DFT results

oxidative addition RuH2(PF3)3(g) + Si2H6(g) → RuH2(SiH3)2(PF3)3(g); ωB97M-V//ωB97X-D3(BJ); Eckart κ(T) for the highest transition state at T = 100 °C 1; Eckart κ(T) for the highest transition state at T = 200 °C 1; Eckart κ(T) for the highest transition state at T = 300 °C 1; Eckart κ(T) for the highest transition state at T = 400 °C 1
gas-phase oxidative addition CuCp + SiH2Cl2 → Cu(SiH2Cl)CpCl; ωB97M-V//ωB97X-D3(BJ); Eckart κ(T) for the highest transition state at T = 100 °C 1; Eckart κ(T) for the highest transition state at T = 200 °C 1; Eckart κ(T) for the highest transition state at T = 300 °C 1; Eckart κ(T) for the highest transition state at T = 400 °C 1
the gas-phase protolysis Al(CH3CH(CH3)O)(CH3)2 + PH3 → Al(CH3)2(PH2) + CH3CH(CH3)OH; ωB97M-V//ωB97X-D3(BJ); Eckart κ(T) for the highest transition state at T = 100 °C 1; Eckart κ(T) for the highest transition state at T = 200 °C 1; Eckart κ(T) for the highest transition state at T = 300 °C 1; Eckart κ(T) for the highest transition state at T = 400 °C 1
AlH(CH3)2 + GeH4 → AlH2(CH3) + GeH3CH3 (gas-phase ligand exchange); ωB97M-V//ωB97X-D3(BJ); Eckart κ(T) for the highest transition state at T = 100 °C 1.1; Eckart κ(T) for the highest transition state at T = 200 °C 1.1; Eckart κ(T) for the highest transition state at T = 300 °C 1; Eckart κ(T) for the highest transition state at T = 400 °C 1